{"formula": "TiPd₂In", "sg": "P6₃/mmc, No. 194", "xc": "PBEsol", "remark": "without LO-TO splitting", "highest zone-center phonon [cm-1]": 225}
{"formula": "Pt₂NiCu₃", "sg": "C2/m, No. 12", "xc": "EAM (force field)", "remark": "without LO-TO splitting", "highest zone-center phonon [cm-1]": 275}